Calculated properties

formula & symmetry & case & method & remark & result \\
\hline
tetragonal Pt₃Ni₃GeSi₂ & I-4m2, #119 & (001) in-plane biaxial strain of +1.5% & r²SCAN & - & DOS near EF (about ±0.2 eV) 0.362 states/eV per atom \\
orthorhombic iron arsenide (FeAs) & Pnma, #62 & cell parameters taken from FeP & PBEsol & doubtful & DOS near EF (about ±0.2 eV) 0.321 states/eV per atom \\
ThSi & Pnma & - & r²SCAN & - & DOS near EF (about ±0.2 eV) 0.586 states/eV per atom \\
trigonal WSiC₂ & P3m1, #156 & (0001) in-plane biaxial strain of -1% & PBE & - & DOS near EF (about ±0.2 eV) 0.402 states/eV per atom; total energy per atom referenced to zero strain 3.371 meV/atom; average in-plane normal stress (+ tensile, − compressive) -4.729 GPa \\
trigonal HfSiCSn & P3m1, #156 & - & LDA & - & DOS near EF (about ±0.2 eV) 0.387 states/eV per atom \\
orthorhombic TaW₂ & Fmmm, #69 & -0.75% [010] uniaxial strain & PBE & - & DOS near EF (about ±0.2 eV) 0.460 states/eV per atom; Fermi-surface average of vF 7.582 10⁵ m/s; total energy per atom referenced to zero strain 0.765 meV/atom; applied uniaxial stress (σ > 0 for tension) -1.931 GPa \\
cubic tungsten trisulfide (WS₃) & Pm-3m, #221 & - & GFN1-xTB (tight binding) & - & DOS near EF (about ±0.2 eV) 0.407 states/eV per atom; Fermi-surface average of vF 2.754 10⁵ m/s \\
rhombohedral CrNiC₂O₆ & R-3, #148 & - & PBE & - & DOS near EF (about ±0.2 eV) 0.503 states/eV per atom; degree of spin polarisation around EF 100 %; largest on-site spin moment 3.279 μB \\
trigonal GeSi₄C₄Sn & P3m1, #156 & - & LDA & doubtful & DOS near EF (about ±0.2 eV) 0.192 states/eV per atom \\
monoclinic W₂As₃ & C2/m, #12 & under uniaxial strain of +1.6% in the [100] direction, other dimensions fixed & PBE & - & DOS near EF (about ±0.2 eV) 0.389 states/eV per atom; total energy per atom referenced to zero strain 2.656 meV/atom; applied uniaxial stress (σ > 0 for tension) 2.953 GPa \\
orthorhombic nickel diantimonide (NiSb₂) & Pnnm, #58 & -1.5% (010) biaxial strain, out-of-plane dimension fixed & LDA & - & DOS near EF (about ±0.2 eV) 0.398 states/eV per atom; total energy per atom referenced to zero strain 7.256 meV/atom; average in-plane normal stress (+ tensile, − compressive) -3.980 GPa \\
rhombohedral BaHfP₂ & R-3m, #166 & under an applied pressure of 1.5 GPa & LDA & - & DOS near EF (about ±0.2 eV) 0.202 states/eV per atom; Fermi-surface average of vF 5.825 10⁵ m/s \\